DFT results

1. Ca$_{6}$Sn$_{2}$NH (Fm$\bar{3}$m), temperature: 600, carriers: holes, doping: 19: AMSET, without screening, in r²SCAN with spin-orbit coupling AMSET hole drift mobility at T = 600 K 34 cm² V⁻¹ s⁻¹, S (AMSET, p = 10¹⁹ cm⁻³, T = 600 K) 395 μV K⁻¹, maximum p-type power factor at 600 K from AMSET 22.1 μW/(cm K²)
2. Cu$_{2}$V$_{2}$O$_{7}$ (Pnma), temperature: 300: Boltzmann equation in r²SCAN+U r2SCAN+U average phonon linewidth-to-frequency ratio at 300 K 4.9 %, off-diagonal share of the phonon thermal conductivity at 300 K (Hubbard-corrected r2SCAN) 34 %